compound  symmetry  system  functional  remark  result  experiment
ScAg₂Sn  #156  -  PET-MAD, harmonic, on a structure that the potential relaxed and DFT didn't  -  lowest Γ-point optical phonon frequency from a machine-learned potential (negative if imaginary) 9 cm⁻¹; highest zone-centre mode wavenumber from an ML force field neglecting LO/TO splitting 218 cm⁻¹; lowest cell-doubling zone-boundary phonon frequency (MLIP, imaginary modes shown as negative) -18 cm⁻¹; frequency of the most unstable phonon mode with a machine-learned interatomic potential (negative, or 0 if all modes are stable) -18 cm⁻¹; MLIP maximum phonon frequency 218 cm⁻¹  -
CuAu₂GeP₂  #14  -  r2SCAN+rVV10  -  calculated band gap 0.00 eV  -
Ti₃NbP₅  #12  -  r2SCAN+rVV10  -  mean atomic volume 16.8 Å^3/atom  -
BaGeSb₂  #122  -  r2SCAN  -  mean atomic volume 34.9 Å^3/atom  -
CuFe₃O₆  #206  transition: Néel  HSE06 fit to orders  -  θCW (HSE06, fit to magnetic configurations) -620 K  -
K8CaSc6GeS16  P2/m  -  r2SCANh  -  magnetic moment 0.00 μB per atom  -
Ga₂GeTe₄  #1  -  r2SCAN+rVV10  -  mean atomic volume 31.9 Å^3/atom  -
Fe₂NiPdAl₄  #123  double counting: fixed, bands: pbesol, kelvin: 600  PBEsol+DMFT at 600 K with a fixed double counting  -  magnetic-ion PDOS normalized to the total DOS at the poorer DMFT gap edge (0 when the gap is absent or determined by a wide band) 0.00 %  -
SrNbVO₆  #2  -  r2SCAN  -  ΔHf -2.94 eV/atom  -
Sc₂MoN₃  #21  start: HSE06  DFT (HSE06)  -  bandgap of the HSE06 calculation used as input to G0W0 1.14 eV  -
iron(III) fluoride  #191  -  r2SCAN+U  -  magnetic moment 0.00 μB per atom  -
Th₃IrH₄O₄  #123  -  r2SCAN+rVV10  -  volumetric mass density 11.10 g/cm³; energy relative to competing phases 29 meV/atom; atomization energy per atom 6.31 eV/atom; density of states at the Fermi level 0.24 per eV per atom  -
CoNi₂Cu₂  #166  -  PBEsol  -  bulk modulus K 206 GPa  -
TaMoO  #2  -  r2SCAN  -  volumetric mass density 11.64 g/cm³; energy relative to competing phases 79 meV/atom; atomization energy per atom 6.94 eV/atom; density of states at the Fermi level 0.25 per eV per atom  -
Sn2GeSi  C2/c  -  r2SCAN  -  mean atomic volume 28.6 Å^3/atom  -
Rh2PdSi3  Pnma  -  r2SCAN  -  volumetric mass density 7.78 g/cm³; energy relative to competing phases -11 meV/atom; atomization energy per atom 5.60 eV/atom; density of states at the Fermi level 0.18 per eV per atom  -
Ti₄Ru₃Cu₃  #51  -  r2SCAN  -  volumetric mass density 8.22 g/cm³; energy relative to competing phases 52 meV/atom; atomization energy per atom 5.42 eV/atom; density of states at the Fermi level 0.49 per eV per atom  -
MgMnTa₂Se₆  #143  -  r2SCAN+rVV10  the magnetic order is undecided  magnetic moment 0.25 μB per atom  -
Fe₂Al₂Si₃  #42  -  r2SCAN  -  ΔHf 0.01 eV/atom  -
LaYMgO₄  #14  -  r2SCAN  -  volumetric mass density 5.34 g/cm³; energy relative to competing phases 140 meV/atom; atomization energy per atom 6.43 eV/atom  -
Ir₂Si₃Te₃  #148  -  r2SCAN+rVV10  -  ΔHf -0.43 eV/atom  -
CuAl2-type dichromium boride(310)  -  no spin  r2SCAN  -  WF 4.66 eV  Cr2B (phase not stated): work function = 2.58 eV (298 K)
Pd₂InF₇  #10  -  r2SCAN  -  mean atomic volume 15.3 Å^3/atom  -
Ca₃SeF₄(0001)  #166  -  r2SCAN  -  γ_surf 0.54 J m⁻²  -